{"formula": "the gas-phase reaction AsH2(NH2) → AsH2 + NH2", "xc": "PBE0-D3(BJ)", "length of the As-N bond to the dissociating ligand before dissociation [Å]": 1.856, "total WMBO to the leaving ligand": 0.96, "relaxed force constant of the cleaved bond, before cleavage [N/m]": 277, "atoms-in-molecules (AIM) charge on the leaving ligand in the reactant [e]": -0.47, "D_e to unrelaxed fragments [kJ/mol]": 284}